Simulation summary

carbon-depositing step CCCCC* → CCCC* + C* on the (321) face of molybdenum
functional: harmonic transition-state theory on r2SCAN+rVV10//rev-vdW-DF2
remark: the same calculation in rev-vdW-DF2 missed its lab check on barriers
log10 of the forward rate constant in s⁻¹ (200 °C): 5.6
log10 of the forward rate constant in s⁻¹ (300 °C): 6.9
log10 of the forward rate constant in s⁻¹ (400 °C): 7.9
log10 of the backward rate constant in s⁻¹ (300 °C, per site at unit coverages): 5.9